[vdW-DF-cx] InGa2Al3As6 (Pm), Zn(Ga) defect (site 1 of 2), site fraction 1/4 (remark: doubtful: it includes the strain energy of another functional's geometry): substitution energy = 0.9 eV
[SCAN] BiSbSe3 (R3m), Pb(Sb) defect, site fraction 1/7 (remark: doubtful: it includes the strain energy of another functional's geometry): substitution energy = -0.3 eV
[LDA] ordered In0.25Ga0.75Te (P3m1), Sn(In) defect, site fraction 1/4 (remark: doubtful: it includes the strain energy of another functional's geometry): substitution energy = 0.8 eV
[RPBE] Si4GeC3 (P-43m), B(Ge) defect, site fraction 1/4 (remark: doubtful: it includes the strain energy of another functional's geometry): substitution energy = -2.2 eV